quartz (silica) [P3<sub>2</sub>21] | SCAN+rVV10 | computed VBM–CBM gap 6.55 eV [measured: band gap = 8.9 eV (α-quartz)]
TiW [Imma] | PET-OMat-S (machine-learned potential) | heat of formation -0.02 eV/atom
Pt<sub>5</sub>Tl [Cmmm] | GAM | heat of formation -0.02 eV/atom
beta-molybdenum diboride [R-3m] | PBEsol+DMFT | maximum long-time d-shell magnetic moment in the paramagnetic phase 0.082 μ_B | maximum short-time (τ = 0) d-shell moment 1.721 μ_B | quasiparticle mass enhancement 1/Z 1.074
barium aluminum tantalate [Pmmm], on the lattice of Pb2AlTaO6 | r²SCAN | average distance from each atom to its closest neighbor 2.105 Å | average distance from the Ba site to its 12 nearest neighbors 2.792 Å
Ba<sub>2</sub>MnZn<sub>2</sub>As<sub>2</sub>O<sub>2</sub> [I4/mmm], +0.5% biaxial strain in the (001) plane | PBEsol+DMFT | maximum long-time d-shell magnetic moment in the paramagnetic phase 4.698 μ_B | maximum short-time (τ = 0) d-shell moment 4.727 μ_B
InAl4AsSb4 [R3m], +1.5% uniaxial strain along [11-20] | SOGGA (remark: without LO-TO splitting) | highest phonon wavenumber at q = 0 (without LO–TO splitting) 349 cm^-1
HfIrCuAl [F-43m] | HSE | softest optical mode frequency at q = 0 (negative if unstable) 95.08 cm^-1
Au<sub>4</sub>AgIn [C2/m], -0.8% uniaxial strain along [001] | HSE | average volume per atom 18.1 Å³/atom
RbKZn2P2 [P-3m1] | r²SCANh+SOC | computed smallest direct gap 1.668 eV
Ag<sub>2</sub>Au [I4/mmm] | OFR2 | electronic density of states near the Fermi level (within about 0.2 eV) 0.283 states/eV per atom | average Fermi velocity 11.66 10⁵ m/s
Ga<sub>3</sub>AlAsSb<sub>2</sub>P [Pm] | LDA | average volume per atom 24.2 Å³/atom
Ru<sub>2</sub>CuAl [P4mm] | GGA-PBEsol | heat of formation -0.16 eV/atom
RuIrGa2 [Fm-3m] | GGA-PBEsol | electronic density of states near the Fermi level (within about 0.2 eV) 0.346 states/eV per atom | direction-averaged ω<sub>p</sub> 6.623 eV | directionally averaged resistivity–mean free path product 10.52 10⁻¹⁶ Ω m²
LiTlC [F-43m] | WC | heat of formation 0.75 eV/atom
MnCo2Sn [Fm-3m], +3% biaxial strain in the (001) plane, other dimensions held | HSE | electronic density of states near the Fermi level (within about 0.2 eV) 0.488 states/eV per atom | spin polarisation of the electronic states near the Fermi level -58.61 % | largest on-site spin moment 4.194 μ_B [measured: unstrained MnCo2Sn (L2_1, Fm-3m): ordered moment = 3.6 μB (for Mn)]